DFT results

Y3PtCd2 in P-3m1
functional: rev-vdW-DF2
remark: doubtful: it includes the strain energy of another functional's geometry
heat of formation: -0.65 eV atom⁻¹

Hf2Cu2GaSiAs2 in P-4m2, #115
functional: r2SCAN meta-GGA
heat of formation: -0.55 eV atom⁻¹

Fe2Sb3 in R-3c, #167
functional: r2SCAN+rVV10
remark: doubtful
heat of formation: 0.14 eV atom⁻¹

Pb4ZnS2Se3 in R-3m
functional: r2SCAN meta-GGA
heat of formation: -0.62 eV atom⁻¹

In2Ga2PSb3 in R3m, #160
functional: r2SCAN meta-GGA
heat of formation: -0.21 eV atom⁻¹

MgPd6Ga in P4/mmm, #123
functional: r2SCAN meta-GGA
heat of formation: -0.46 eV atom⁻¹

ScPtNiCu in Pmmm, #47
functional: optB88-vdW
remark: doubtful: it includes the strain energy of another functional's geometry
heat of formation: -0.69 eV atom⁻¹

Ag4Si3 in I4mm
functional: r2SCAN meta-GGA
heat of formation: 0.39 eV atom⁻¹

BaCF in C2/m, #12
functional: N12
heat of formation: -1.93 eV atom⁻¹

ordered MgS0.5Se0.5 in C2/c, #15
functional: rSCAN
remark: doubtful: it includes the strain energy of another functional's geometry
heat of formation: -1.56 eV atom⁻¹

GeHgS2 in P3m1, #156
functional: DFT-LDA
remark: doubtful: it includes the strain energy of another functional's geometry
heat of formation: -0.21 eV atom⁻¹

KGaGeO4 in I-4, #82
functional: DFT (PBEsol)
heat of formation: -1.88 eV atom⁻¹

SrRu2GeAs in Fmm2, #42, Fmm2 site ordering
functional: DFT-LDA
remark: doubtful: it includes the strain energy of another functional's geometry
heat of formation: -0.59 eV atom⁻¹

Y2Mn3CoSi4 in P-4m2, #115
functional: DFT-LDA
remark: doubtful: it includes the strain energy of another functional's geometry
heat of formation: -0.69 eV atom⁻¹

Ba2Au3P3 in Immm, #71
functional: vdW-DF-C09
remark: doubtful: it includes the strain energy of another functional's geometry
heat of formation: -0.65 eV atom⁻¹

Sc4Ag2InAl in R-3m, #166
functional: DFT (PBEsol)
heat of formation: -0.39 eV atom⁻¹

AuAlS2 in R3m, #160
functional: HSE06 hybrid DFT
heat of formation: -0.63 eV atom⁻¹

AgCu3Sn3 in I4mm, #107
functional: MACE-MPA-0 (machine-learned potential)
heat of formation: 0.07 eV atom⁻¹

PtNi2Al3 in P4/mmm, #123
functional: r2SCAN meta-GGA
heat of formation: -0.79 eV atom⁻¹

BeCd5S4Te2 in P3m1, #156
functional: MACE-MPA-0 (machine-learned potential)
heat of formation: -0.55 eV atom⁻¹

Mn2GeSe4 in I-42m
functional: PET-OMat-S (machine-learned potential)
remark: doubtful: it relaxed to a cell whose proportions differ from the given one's by over 8%
heat of formation: -0.35 eV atom⁻¹

TaMn4Au in F-43m
functional: HSE06 hybrid DFT
remark: doubtful
heat of formation: 0.21 eV atom⁻¹

HfPdCuIn in F-43m, #216
functional: DFT (PBEsol)
heat of formation: -0.48 eV atom⁻¹

ordered HgSe0.75S0.25 in Cc, #9
functional: DFT-LDA
remark: doubtful: it includes the strain energy of another functional's geometry
heat of formation: -0.15 eV atom⁻¹

SrZnSi2O6 in R-3, #148
functional: HSE06 hybrid DFT
heat of formation: -2.56 eV atom⁻¹

Sn4GePb3 in P3m1
functional: vdW-DF3-opt1
remark: doubtful: it includes the strain energy of another functional's geometry
heat of formation: 0.20 eV atom⁻¹

In8N3As4Sb in P3m1, #156
functional: HSE06 hybrid DFT
remark: doubtful: it includes the strain energy of another functional's geometry
heat of formation: 0.07 eV atom⁻¹

Mn3Co2 in C2/c
functional: BEEF-vdW
remark: doubtful: it includes the strain energy of another functional's geometry
heat of formation: 0.07 eV atom⁻¹

Cs2IrCl4IBr in I4mm, #107
functional: revTPSS
remark: doubtful: it includes the strain energy of another functional's geometry
heat of formation: -1.14 eV atom⁻¹

Mo3S2Se4 in P3m1, #156
functional: DFT-LDA
remark: doubtful: it includes the strain energy of another functional's geometry
heat of formation: -0.82 eV atom⁻¹

LaIrPb2 in Cmcm
functional: rev-vdW-DF2
heat of formation: -0.13 eV atom⁻¹

Sr8AgN4 in R-3m, #166
functional: r2SCAN meta-GGA
heat of formation: -0.65 eV atom⁻¹